When SiCl4(ads) → SiCl3(ads) + Cl(ads) on WSi2(112) (tetragonal, Si termination, O precoverage 2.4 nm⁻²) (1.24 nm² surface supercell) is calculated with rev-vdW-DF2 (remark: this method missed its lab check on clean surfaces' barriers; the layer rearranges into a lower form than its reference; the layer has a lower arrangement that the search missed; counts from the reactant's rearranged layer; the top may be too high, as its layer is in a higher form than the reactant's), the E_a from the adsorbed reactant is 0.87 eV. We ran r2SCAN+rVV10//rev-vdW-DF2 on detachment of acac from SiH3 in SiH3OC(CH3)(CHC(CH3)(O))* on Ru(10-11), with both fragments remaining adsorbed (acac: acetylacetonate) (remark: the same calculation in rev-vdW-DF2 missed its lab check; a lower, chelated state may have been missed; the path may rise further; it probably has a faster way to split; only an estimate, as no saddle converged) and found that its E_a from the adsorbed reactant is 0.07 eV. When CH3CO(a) → CH3(a) + CO(a) on the iridium (100) surface is calculated with RPBE//rev-vdW-DF2, the E_a from the adsorbed reactant is 1.35 eV. We ran optB88-vdW//rev-vdW-DF2 on cyclo[CH2CHCHCHCHCH]* → C6H6* + H* on Rh(100) (remark: the same calculation in rev-vdW-DF2 missed its lab check; the saddle is mainly another motion than the bond's breaking) and found that its E_a from the adsorbed reactant is 0.28 eV. When the dissociation of adsorbed CH3CH2OH into adsorbed CH3CHOH and H on O-precovered Mo(110) (10.7 O atoms per nm²) (1.12 nm² surface supercell) is calculated with rev-vdW-DF2 (remark: this method missed its lab check on clean surfaces' barriers; the layer has a lower arrangement that the search missed), the E_a from the adsorbed reactant is 1.20 eV and the transition-state destabilisation relative to the clean surface, both energies referenced to the gas (positive = less stable) is 0.31 eV. When cleavage of H from cyclo[CCCH2CHCHCHCHCH2]*, yielding cyclo[CCCH2CHCHCHCHCH]* and H*, on the (101) facet of Al/Cu-terminated θ-CuAl2 is calculated with optB88-vdW//rev-vdW-DF2 (remark: the same calculation in rev-vdW-DF2 missed its lab check), the E_a from the adsorbed reactant is 1.17 eV. When the surface reaction CHCHCHC* → C2H2* + CHC* on C54 TiSi2(131) (Si/Ti termination, a < b < c setting) is calculated with optB88-vdW//rev-vdW-DF2 (remark: the same calculation in rev-vdW-DF2 missed its lab check), the E_a from the adsorbed reactant is 1.85 eV. When the SiCl4* → SiCl3* + Cl* step on Si-terminated t-MoSi2(112) at a C6H6 precoverage of 1.8 nm⁻² (1.65 nm² surface supercell) is calculated with RPBE//rev-vdW-DF2 (remark: the reactant is unbound in this method, so this means little), the E_a from the adsorbed reactant is 1.09 eV. We ran optB88-vdW//rev-vdW-DF2 on the reaction Al(N(CH3)2)2Br* → Al(N(CH3)2)Br* + N(CH3)2* on Al-terminated D023-ZrAl3(110) (remark: the same calculation in rev-vdW-DF2 missed its lab check) and found that its E_a from the adsorbed reactant is 0.69 eV and its apparent activation barrier, referenced to the gas-phase reactant is -2.37 eV. When the reaction Si2H6* → SiH3SiH2* + H* on Si-terminated NiSi2(111) precovered with 7.8 CO per nm² (1.15 nm² cell) is calculated with r2SCAN+rVV10//rev-vdW-DF2 (remark: the same calculation in rev-vdW-DF2 missed its lab check on clean surfaces' barriers; the surface itself rearranges; the layer rearranges into a lower form than its reference; the layer has a lower arrangement that the search missed; counts from the reactant's rearranged layer; the top may be too high, as its layer is in a higher form than the reactant's; the layer is metastable; only an estimate, as no saddle converged), the E_a from the adsorbed reactant is 0.65 eV. When the AlH(CH3)2* → Al(CH3)2* + H* elementary reaction on Al-terminated RuAl ((100) facet) with 3.1 cyclopentadienyl groups per nm² preadsorbed (1.61 nm² surface supercell) is calculated with optB88-vdW//rev-vdW-DF2 (remark: the same calculation in rev-vdW-DF2 missed its lab check on clean surfaces' barriers; an adsorbed state may be short-lived), the E_a from the adsorbed reactant is 1.05 eV and the E_a,rev (from separately adsorbed products) is 1.05 eV. We ran r2SCAN+rVV10//rev-vdW-DF2 on the reaction Co(CH3CH(CH2)NC(CH3)NCH(CH3)CH3)* → Co* + CH3CH(CH2)NC(CH3)NCH(CH3)CH3* on Co/Si-terminated CoSi(100) precovered with 15.4 Si per nm² (1.56 nm² surface supercell) (remark: the same calculation in rev-vdW-DF2 missed its lab check on clean surfaces' barriers; the surface itself rearranges; the layer rearranges into a higher form than its reference, and a lower one may exist; the layer is metastable; the slab's lower magnetic state isn't used) and found that its E_a from the adsorbed reactant is 1.16 eV.